Calculated properties

According to a photovoltaic cell's simulation (drift-diffusion, with HSE06's gap and AMSET on r2SCAN's bands), chalcopyrite cadmium tin phosphide has a cell efficiency in sunlight of 16.2 %, a fill factor in sunlight of 74 %, a short-circuit current per watt in sunlight of 384 mA/W and an open-circuit voltage in sunlight of 0.57 V. At the a photovoltaic cell's simulation (drift-diffusion, with HSE06's gap and AMSET on r2SCAN+U's bands) level, TiGeO3 (R-3) shows a cell efficiency in sunlight of 6.85 %, a fill factor in sunlight of 81 %, a short-circuit current per watt in sunlight of 82 mA/W and an open-circuit voltage in sunlight of 1.03 V.